Calculated properties

formula  case  functional  remark  result
amorphous In-Ga-Zn oxide (In:Ga:Zn = 5:1:6)  O atom (bonded to 2 In and 1 Zn at 1.89 to 2.11 Å), defect-free, quenched sample 1  HSE06 on r2SCAN geometries  such values missed their lab check; a learned potential made the glass  C_Q(¹⁷O) 4.68 MHz
amorphous In-Ga mixed oxide with a molar In-to-Ga ratio of 2:1  O atom (bonded to 3 In and 1 Ga; 3.85 Å from the defect) at interstitial H (charge -1; as H on metal; nearest metals In at 1.8 Å, In at 2.2 Å, In at 2.5 Å, In at 3.0 Å and In at 3.2 Å)  r2SCAN  such values missed their lab check; a learned potential made the glass; usually not the lowest form at this charge; includes a lasting rearrangement of the glass  C_Q(¹⁷O) -1.14 MHz; quadrupole asymmetry parameter η 0.33